ωB97X-D3(BJ) predicts that gaseous As(NH2)(OtBu)2⁻ (doublet, anion of: aminobis(tert-butoxy)arsine) (remark: the ion is at best metastable) has an E_ZPE of 7.509 eV.
LAK on r²SCAN geometries predicts that an O atom (bonded to 1 In and 2 Ga; 3.00 Å from the defect) at interstitial H (charge -1; as a hydroxyl; nearest metals Ga at 2.4 Å, In at 2.6 Å, Ga at 2.6 Å, Ga at 2.9 Å and In at 3.2 Å) in non-crystalline In-Ga oxide of metal composition In:Ga = 1:5 (remark: such values missed their lab check; a learned potential made the glass; metals trap two of the electrons, and in HSE06 such forms are almost never as stable as charge +1; includes a lasting rearrangement of the glass) has a ¹⁷O C_Q of 5.06 MHz.
HSE06 ΔSCF on r²SCAN geometries predicts that a complex of an In monovacancy and substitutional Si on the In site in CuAu-I ordered As2GaIn in #115 (In and Ga in alternate (001) planes (the real alloy is mostly random), charge -2, atom: As with 1 Si at 2.39 Å and 2 Ga at 2.51 to 2.52 Å, 2.4 Å from the defect) (remark: such values missed their lab check; one k-point can split like atoms by about 0.3 eV) has an As 3d core-level shift relative to the perfect crystal of -0.52 eV.
a mean-field microkinetic model on rev-vdW-DF2 (worse than guessing on published processes) gives thermal ALD of W on W(110) from WF6, then NH3 (doses: 10 Pa for 2 s then 100 Pa for 10 s, with 5 s purges) (remark: this model missed its lab check; saturation is unsure, as dense layers rebuild the surface; by-products leave only because the model's crowding weakens their binding; self-limited growth) a net number of W atoms deposited per unit area per cycle at 400 °C of 0.34 atoms/nm².
rev-vdW-DF2 predicts that the band of the bend of CH bonded to two C and Hf (mixed with the C-C stretch of CH bonded to two C and Hf; the highest in wavenumber of 6 such; 4 modes per cell) at the reacting site before the step O-Hf(C5H5)2Cl* + H2O → O-Hf(C5H5)2(OH)* + HCl (earlier: HfCp2Cl2 binds at O-H and loses Cl as HCl) on α-cristobalite SiO2(101) slab bearing 4.9 single silanols (≡Si-OH) per square nanometer of surface (1.6 nm² cell) (remark: such values missed their lab check in r2SCAN+rVV10) has an intensity-weighted band centre (harmonic) of 1430 cm⁻¹.
RPBE on r²SCAN geometries predicts that vacancy-mediated Au diffusion in AlIr in #221 (on Al's site, paired with a vacancy of Al) (remark: not checked against measurements; activation energies built on it missed their lab check) has an activation energy for migration in three dimensions of 2.15 eV and a highest transition-state energy among the impurity hops, referenced to the ground-state impurity–vacancy complex of 2.15 eV.
rev-vdW-DF2 on r²SCAN+rVV10 geometries gives the reaction Hf-O + NH3 → Hf-NH2 + H-O of one molecule with one Hf-O bond in Hf2Si2O5N2 glass (at one 2.03 Å bond picked as typical, with the attacked Hf bonded to 5 O and 1 N, and the leaving O to 1 Si and 2 Hf at angles of 84° and 131° to the bond) (remark: not checked against measurements; a learned potential made the glass; other bonds change too; the search is unsure in glasses with a metal) an insertion energy of the intact molecule from the gas phase to a site beside the bond in the empty glass of 0.29 eV.
RPBE gives Cr at the coincidence interface of Mo(110) with Si-terminated 3C-SiC(111) (one solute atom per 0.84 nm², matched at 6:5 surface cells, rotated by 19.5°, SiC strained by 2.3% and 0.2%) (remark: not checked against measurements; an idealized interface, with no sites tried inside the SiC) an E_seg,min (from a bulk Mo substitutional site, negative if bound) of 0.02 eV.
r2SCAN meta-GGA predicts that an O vacancy with one H 2.5 Å away (charge 0; as H on metal; the missing O was bonded to 3 Ga; the metals nearest to the vacant site are Ga at 1.8 Å, Ga at 1.8 Å, Ga at 2.5 Å, Ga at 3.1 Å and Ga at 3.4 Å) in Ga2O3 in the amorphous phase (remark: not checked against measurements; a learned potential made the glass; this form is never the stable one in HSE06) has a standard deviation of the full EPR spectrum due to In, Ga and H hyperfine splittings of 109.0 mT, an overall ESR hyperfine broadening from In, Ga and H nuclei (standard deviation σ, single dominant nucleus excluded) of 16.0 mT and a participation ratio P of the spin distribution (~180-atom cell, whole cell = 1) of 0.032.
ωB97M-V/SMD//B3LYP-D4 gives Si–N scission by 2 HF(aq) in the Si(CH2SiH3)(OH)2-NHSiH3 cluster representing SiCN (3 further explicit waters, etchant at 1 mol/L, its parts already together, associative path) (remark: this method missed its lab check) a ΔE_elec of the reactant complex vs. separated reactants of -47.1 kJ/mol, an electronic energy of the first transition state (Si-F bond formation) relative to the separated reactants of -26.5 kJ/mol, an electronic energy of the intermediate (IM, adduct) relative to the separated-reactant asymptote of -83.1 kJ/mol, a ΔE(TS2, Si–N cleavage) relative to separated reactants of -75.3 kJ/mol and a ΔE_elec of the product complex vs. separated reactants of -118.9 kJ/mol.
r2SCAN meta-GGA predicts that a complex of substitutional Ge on the Ga site and substitutional F on the N site in GaN (net spin 0 μB at charge +3 and 1 μB at charge +2) (remark: one charge is never the lowest (negative U); the pair isn't bound at some charges; from an extrapolated curve; such values missed their lab check) has an energy released on relaxing charge state +2 from the equilibrium geometry of charge state +3 to its own of 1.56 eV.
HSE06 at r²SCAN's lattice predicts that P on C's site next to a vacancy of Si in 4H-SiC in P63mc (4H polytype, charge -3, C3v symmetry, atom: the defect's P, with 3 Si as neighbours) has a largest wavenumber from the one-atom partial Hessian (rest of the lattice frozen) of 422 cm⁻¹.
r²SCAN with HSE06 band edges + a polaron self-interaction correction gives substitutional K on the Zr site in HfO4Zr in #65 (in the growth that favours it most, with chemical potentials relative to the elements of -2.19 eV for K and -9.04 eV for Zr) (remark: the host itself is unstable; the chemical potentials are unsure; not checked against measurements) a ΔEf(q = -2) with the Fermi energy at the VBM of 8.62 eV.
G0W0@ωB97X-D3(BJ)//ωB97X-D3(BJ) predicts that gaseous NiCl2(NCMe) (name: (acetonitrile)dichloronickel) (remark: not checked against measurements) has an ionization energy of occupied level 25, counted from the highest, degenerate levels grouped of 17.2 eV, an ionization energy of occupied level 26, counted from the highest, degenerate levels grouped of 17.5 eV, an ionization energy of occupied level 27, counted from the highest, degenerate levels grouped of 19.0 eV, an ionization energy of occupied level 28, counted from the highest, degenerate levels grouped of 19.0 eV, an ionization energy of occupied level 29, counted from the highest, degenerate levels grouped of 23.5 eV and an ionization energy of occupied level 30, counted from the highest, degenerate levels grouped of 23.8 eV.
r²SCAN+rVV10//rev-vdW-DF2 predicts that *AlHF2 → *AlF2 + *H on Ni2Al3(10-11) (Al-terminated) (remark: this method puts whole depositions too far uphill) has a reaction energy relative to isolated adsorbed species, without coadsorbate interactions of 0.36 eV.
HSE06 hybrid DFT predicts that a complex of substitutional Si on the B site and substitutional Mg on the B site in zinc-blende BN (charge +1, spin 1/2, about Cs symmetry, nucleus: B with 4 N at 1.54 to 1.56 Å, 1.54 Å from the atom with the most spin) (remark: in a test radical the isotropic part was over 25% off the all-electron value) has an isotropic hyperfine parameter a for ¹¹B of -18.9 MHz and a ¹¹B anisotropic hyperfine constant b (A∥ = a + 2b) of 1.67 MHz.
r2SCAN meta-GGA gives the 78 O atoms in amorphous In-Zn oxide (In:Zn = 1:5) (defect-free, quenched sample 6) (remark: such values missed their lab check; a learned potential made the glass) an average magnitude of the ¹⁷O quadrupole coupling constant C_Q over all O atoms of 2.55 MHz, an average magnitude of C_Q(¹⁷O) for the 8 O atoms bonded to 3 metals of 3.52 MHz and an average magnitude of C_Q(¹⁷O) for the 69 O atoms bonded to 4 metals of 2.45 MHz.
r2SCAN meta-GGA gives substitutional Gd on the Pb site in O6Pb2TiZr in #160 (on the 3a site with 9 O neighbours at a mean 2.77 Å) (remark: this charge state isn't settled) a nearest-neighbour distance dNN of Gd (neighbour: O), charge 0 of 2.32 angstrom and an off-center distance of the Gd dopant, charge state 0 of 0.07 angstrom.
HSE06-D3(BJ)//r²SCAN+rVV10 with a ωB97M-V cluster correction predicts that the etch step (*Ge)GeBr3 + HCl(g) → *GeH + GeBr3Cl(g) (HCl breaking the last Ge-Ge back bond; once the site has reacted with 2 Br2) on germanium (100) surface in the 2×1 reconstruction with one bromine atom at each end of every dimer (1.28 nm² cell) (remark: r2SCAN+rVV10 missed its lab check on barriers; a barrierless path may exist; a higher saddle may lie on the way; includes the strain of a crowded layer; may include the relief of strain in an etched pit; other bonds change too; the saddle covers only a later part of the step; the saddle covers only part of the step) has a ΔE‡_rev (adsorbed products → TS) of 2.52 eV.
r²SCAN-D4/SMD//B3LYP-D4 gives H3PO4-assisted hydrolysis of the Si–O bond in the SiGe cluster model Si(GeH3)3-OH in aqueous solution (3 further explicit waters, etchant at 1 mol/L, associative path) (remark: this method missed its lab check) a Gibbs free energy of the reactant complex relative to the separated reactants at 25 °C of 8.7 kJ/mol, a ΔG_TS1 vs. isolated reactants (Si–O bond making plus 2 H transfers, T = 25 °C) of 79.4 kJ/mol, a ΔG(INT) vs. separated reactants (adduct, 25 °C) of 79.6 kJ/mol, a free energy at 25 °C of the transition state TS2 for Si–O cleavage with 2-fold H transfer relative to the reactants at infinite separation of 78.5 kJ/mol and a ΔG(separated reactants → product complex) at 25 °C of 15.2 kJ/mol.
RPBE on rescaled PBEsol geometries predicts that adsorbed P* on the (111) facet of Cu in #225 (unreconstructed, with the A step (close-packed, with a square microfacet), on the vicinal (557) surface with terraces 12.4 Å wide, one P per 7.6 Å of step) (remark: the same calculation in r2SCAN+rVV10 missed its lab check) has a terrace-to-step segregation energy (lowest-energy site on each, positive for enrichment at steps) of 0.78 eV, a change in step line energy upon P segregation from the terrace to the step edge of -100 meV/Å, a log10 of the step-to-terrace site occupancy ratio (most stable site of each, dilute Boltzmann estimate at 25 °C) of 13.2, a log10 of the step-to-terrace site occupancy ratio (most stable site of each, dilute Boltzmann estimate at 200 °C) of 8.3 and a log10 of the step-to-terrace site occupancy ratio (most stable site of each, dilute Boltzmann estimate at 400 °C) of 5.8.
r2SCAN meta-GGA gives a Zn atom (bonded to 4 O; 3.28 Å from the defect) at interstitial H (charge -1; as H on metal; nearest metals Zn at 1.6 Å, Zn at 1.7 Å, In at 2.8 Å, Zn at 2.8 Å and Zn at 3.3 Å) in non-crystalline In-Zn oxide of metal composition In:Zn = 1:2 (remark: such values missed their lab check; a learned potential made the glass; usually not the lowest form at this charge) a ⁶⁷Zn quadrupolar coupling constant C_Q of -22.1 MHz and an EFG asymmetry parameter η of 0.69.
r²SCAN with half a core hole predicts that a hydroxyl's O at interstitial H (charge +1) in amorphous multicomponent oxide with In, Ga and Zn cations in a mole ratio of 1:1:2 (remark: such values missed their lab check; a learned potential made the glass; some sites include a lasting rearrangement of the glass) has a centre of gravity of the oxygen K-edge X-ray absorption from 528 to 548 eV, with 1 eV broadening and the energy scale set by the measured ZnO peak, largest of 34 site values of 540.65 eV, a 1σ scatter in the centre of gravity of the oxygen K-edge absorption among 34 sites of 0.27 eV, an E_centroid (O K-edge XAS, 528–548 eV, 1 eV broadening, calibrated to expt. ZnO peak, avg. of the 4 sites bonded to 1 Ga + 1 Zn) of 540.09 eV, an E_centroid (O K-edge XAS, 528–548 eV, 1 eV broadening, calibrated to expt. ZnO peak, avg. of the 7 sites bonded to 2 In + 1 Zn) of 539.78 eV, an E_centroid (O K-edge XAS, 528–548 eV, 1 eV broadening, calibrated to expt. ZnO peak, avg. of the 3 sites bonded to 1 In + 1 Ga) of 540.15 eV and a centroid of the O K-edge X-ray absorption spectrum between 528 and 548 eV, broadened by 1 eV, aligned to the experimental peak of ZnO and averaged over the 3 sites where O is coordinated by 1 In, 1 Ga and 1 Zn of 540.42 eV.
r2SCAN meta-GGA gives oxygen interstitial close to the amorphous La2O3/amorphous SiO2 interface (3.3 Å into the amorphous La2O3 from interface 1, bonded to 3 La + 1 O at charge 0, bonded to 4 La at charge -2) (remark: one site in one model; shallow levels aren't counted; the defect moves or rebonds away from this site) an equilibrium trap charge state with EF at Ev of a-La2O3 of 0.00 e and an equilibrium charge state at EF = EC in a-La2O3 of -2 e.
rev-vdW-DF2 + harmonic transition-state theory predicts that outward O diffusion at the Al-terminated (110) surface of γ-TiAl (indices of the four-atom cell, the most weakly bound atom of an adsorbed layer of 10.2 O atoms/nm² (7 per cell), with the others left on the surface, from its most stable site 2.15 to 5 Å deep to that up to 2.15 Å deep) (remark: not checked against measurements) has a log₁₀(k/s⁻¹) at 200 °C of 2.8, a log₁₀(k/s⁻¹) at 300 °C of 4.6 and a log₁₀(k/s⁻¹) at 400 °C of 5.9.
r²SCAN-D4/SMD//B3LYP-D4 gives the wet chemical oxidation of the Si-Si bond of Si(SiH3)(OH)2-SiH3 (Si cluster model) with aqueous H2O2 (1 further explicit water, etchant at 1 mol/L, an alternative to the lowest path found, one-step oxidation) (remark: this method missed its lab check) a Gibbs free energy of activation ΔG‡ at 25 °C for the greatest climb from the reactants or any previously reached minimum of 57.9 kJ/mol.
harmonic transition-state theory on RPBE//rev-vdW-DF2 gives CH3CH2I* → C2H5* + I* on Ru(0001) with 1.3 1,5-cyclooctadiene molecules per nm² preadsorbed (1.59 nm² cell, cod: 1,5-cyclooctadiene) (remark: further bonds break past the saddle) a base-10 logarithm of the forward reaction rate constant in s⁻¹ at 200 °C of 11.6, a base-10 logarithm of the forward reaction rate constant in s⁻¹ at 300 °C of 11.8, a base-10 logarithm of the forward reaction rate constant in s⁻¹ at 400 °C of 12.0 and a log10 of the site-normalized backward rate constant in s⁻¹ at unit coverages, 300 °C of 1.5.
GGA-PBEsol gives one adsorbed W atom on a (111)-oriented Rh substrate compressed by 3% along both in-plane directions a nearest-neighbor Rh distance at the lowest-energy site of 2.28 angstrom, an adatom height at the lowest-energy site, relative to the outermost atom of the clean surface of 1.78 angstrom, a Bader charge q in the most favorable site of 0.73 e, an absolute Hirshfeld spin moment of the adatom at its most stable site of 0.00 Bohr magnetons and a hcp-hollow energy minus fcc-hollow energy of -0.102 eV.
PBEsol ΔSCF on r²SCAN geometries gives substitutional Cu on the In site in InP (charge -2, atom: In with 4 P at 2.53 to 2.59 Å, 4.1 Å from the defect) (remark: such values missed their lab check, which had only other elements; one k-point can split like atoms by about 0.3 eV) an In 3d core-level shift relative to the perfect crystal of -0.55 eV.
DD-PBE0 on HSE06 geometries predicts that Mo on In's site next to a vacancy of In in bixbyite In2O3 in Ia-3 (charge +1, spin 1/2, on the In site with 6 O at a mean 2.18 Å and the In site with 6 O at a mean 2.19 Å, about C1 symmetry, nucleus: Mo with 6 O at 1.75 to 2.20 Å, part of the defect, 5.45 Å from the atom with the most spin) (remark: this charge is never the stable one) has a spin density integrated over the atom's Voronoi cell of 0.000 electrons.
ωB97M-V/SMD//B3LYP-D4 predicts that the splitting of the silicon model compound SiF3-SiH2OH at the Si-Si bond by the HF2⁻ anion in water (3 further explicit waters, etchant at 1 mol/L, associative path) (remark: this method missed its lab check) has a ΔE_elec of the reactant complex vs. separated reactants of -54.3 kJ/mol, an electronic energy of the first transition state (Si-F bond formation) relative to the separated reactants of -55.5 kJ/mol, a ΔEel (separated reactants → INT1 adduct) of -93.5 kJ/mol, a SCF energy of TS2 relative to the separated reactants, Si-F bond making with H transfer of -71.9 kJ/mol, an electronic energy of the addition intermediate Int2 relative to the separated-reactant asymptote of -90.6 kJ/mol and an electronic energy of the third transition state relative to the separated reactants (Si-Si breaks) of -45.2 kJ/mol.
DD-PBE0 on HSE06 geometries predicts that a complex of interstitial H and an O monovacancy in zircon-type O4SiZr (charge 0, spin 1/2, about Cs symmetry, nucleus: Zr with 7 O at 2.14 to 2.29 Å, with the most spin) (remark: this charge is never the stable one) has a spin density integrated over the atom's Voronoi cell of 0.478 electrons.